Computed values

crystal, symmetry, case, functional, remark, result, experimental value
GdFe6Ga2Al4 intermetallic, Immm, -, PBE+U, -, formation enthalpy -0.35 eV atom⁻¹, -
Nb3Pt2Al7 intermetallic, Fmmm, -, r2SCAN+rVV10, doubtful: it includes the strain energy of another functional's geometry, formation enthalpy -0.39 eV atom⁻¹, -
barium iron tantalate, P4/mmm, under biaxial strain of -1% in the (001) plane, vdW-DF-cx, not the ground state, DOS near E_F (about ±0.2 eV) 0.232 states/eV per atom; spin polarization near the Fermi level -56.28 %; highest spin moment of any atom 3.453 μ_B, -
WMoS4, R3m, -1.2% biaxial strain in the (0001) plane, DFT-LDA, -, directionally averaged hole effective mass (harmonic mean) 0.686 m₀, -
silica, P6222, "(10-10) plane strained biaxially by +2%, remaining dimensions unchanged", r2SCAN meta-GGA, -, average electron effective mass 0.52 m₀, "SiO2 (amorphous): electron mass 0.5 m_e (film, tunnelling effective mass, thermally grown thin oxide, Fowler-Nordheim tunnelling)"
ordered Ba0.5Sr0.5RuO3, Pmma, "ordered, space group Pmma, 33% unlike pairs", DFT (PBEsol), -, volume per atom 12.3 Å³/atom, -
magnesium zirconate, Cm, "(001) plane strained biaxially by -3.6%, remaining dimensions unchanged", CHGNet 0.3.0 (machine-learned potential), -, E_strain 31.19 meV per atom; avg. in-plane stress (+ = tension) -11.80 GPa, -
ordered In0.25Ga0.75Se0.75S0.25, P3m1, -, PBE+D3(BJ), -, unit-cell parameter a 3.794 Å; unit cell dimension c 16.04 Å; mass density 4.926 g cm⁻³; nearest-neighbor distance averaged over all atoms 2.481 Å; min. Ga–1NN distance 2.445 Å; longest Ga–X distance (X = first-shell neighbor) 2.624 Å, -